{"formula": "SiH3Cl adsorbate on the Co/Si-terminated CoSi2(110) facet", "xc": "r2SCAN+rVV10//rev-vdW-DF2", "remark": "the same calculation in rev-vdW-DF2 missed its lab check on binding energies; some starts fell apart, so it may be short-lived", "Gibbs adsorption energy within the harmonic approximation at 200 °C and 10 Pa [eV]": 0.61, "Gibbs adsorption energy within the harmonic approximation at 300 °C and 10 Pa [eV]": 0.83, "Gibbs adsorption energy within the harmonic approximation at 400 °C and 10 Pa [eV]": 1.05}
{"formula": "a layer of atomic N on the Ir(111) surface", "case": "10.3 N atoms/nm²", "xc": "RPBE on rescaled rev-vdW-DF2 geometries", "remark": "the same calculation in rev-vdW-DF2 missed its lab check on pure metals; metastable, as a structure with two adatoms bonded lies lower", "mean adsorption energy per N atom (N taken from gaseous NH3 minus 3/2 H2, negative if exothermic) [eV]": 1.54}
{"formula": "Y3Cu4Sn4", "sg": "Immm", "case": "r2SCAN structure, axes a < b < c", "xc": "r2SCAN + Boltzmann transport with a constant mean free path", "remark": "this method missed its lab check; so anisotropic that a polycrystal's value can lie far from the mean", "ordinary RH at 295 K (H ∥ a, low-field limit, negative if electron-like) [×10⁻¹⁰ m³/C]": 6.66, "low-field Hall coefficient R0 for H ∥ b at T = 295 K [×10⁻¹⁰ m³/C]": 10.6, "low-field ordinary RH (295 K, H ∥ c) [×10⁻¹⁰ m³/C]": 15.3, "direction-averaged ordinary low-field Hall coefficient RH at 295 K (negative for electrons) [×10⁻¹⁰ m³/C]": 10.9}
{"formula": "reaction of the F⁻ ion with Si(SiH3)3-H (a cluster model of Si) in water that breaks the Si-H bond", "case": "3 further explicit waters, etchant at 1 mol/L, direct path with no adduct", "xc": "ωB97M-V/SMD//B3LYP-D4", "remark": "this method missed its lab check", "Δ‡G at 25 °C (greatest increase from the reactants or any preceding local minimum) [kJ mol⁻¹]": 129.8, "log10(k_Eyring/s⁻¹) per bond at 25 °C with 1 mol/L etchant": -9.9, "log10 k_Eyring (second order, per bond, k in L mol⁻¹ s⁻¹, dilute limit, 25 °C)": -9.9}
{"formula": "a-In–Ga–Zn–O with cation ratio In:Ga:Zn = 1:1:2", "case": "H atom (neighbours Ga at 1.66 Å (which has 4 O), In at 2.17 Å (4 O); nearest O at 2.38 and 2.51 Å) at an O vacancy holding one H (charge 0; as H on metal; the missing O was bonded to 2 Ga and 1 Zn; nearest metals Ga at 1.9 Å, Zn at 2.5 Å, Ga at 2.7 Å, Zn at 3.1 Å and Zn at 3.2 Å)", "xc": "LAK on r2SCAN geometries", "remark": "a learned potential made the glass; this form is never the stable one in HSE06", "s-projected atomic spin population (PAW sphere) [electrons]": 0.005}
{"formula": "dissociation of adsorbed BOH into adsorbed OH and B on Mo(111)", "xc": "r2SCAN+rVV10//rev-vdW-DF2", "remark": "not checked against measurements", "ΔE_rxn (species adsorbed separately) [eV]": -0.14}
{"formula": "amorphous TiO2 with 4.1 OH per nm²", "case": "reaction [C5H5N]H* + HfCl4 → [C5H5N]HfCl3* + HCl at a full inhibitor layer of pyridine (bound by pyridine + H* → C5H6N*; 1.4 per nm²), 1.46 nm² cell, gas at 10 Pa", "xc": "transition-state theory on rev-vdW-DF2//r2SCAN+rVV10", "remark": "not checked against measurements; a lower path may exist; an unconfirmed saddle; one patch of a glass that a learned potential made; the reference layer relaxed to a lower form; with estimated vibrations", "log10(net TOF / s⁻¹) at 150 °C, without competing reactions": -4.6, "log10(net TOF / s⁻¹) at 250 °C, without competing reactions": -2.4, "log10(net TOF / s⁻¹) at 350 °C, without competing reactions": -2.1}
{"formula": "non-crystalline InGaZnO4 formed by cooling at 270 kelvin per picosecond", "case": "O atom (bonded to 2 Ga and 1 Zn; 2.83 Å from the defect) at an O vacancy holding one H (charge +1; as H on metal; the missing O was bonded to 1 In and 3 Zn; nearest metals Zn at 1.9 Å, Zn at 1.9 Å, Zn at 2.3 Å, In at 2.4 Å and Ga at 3.6 Å)", "xc": "LAK on r2SCAN geometries", "remark": "such values missed their lab check; a learned potential made the glass; the sign means little, as η is near 1", "nuclear quadrupole coupling constant C_Q of ¹⁷O [MHz]": 2.55}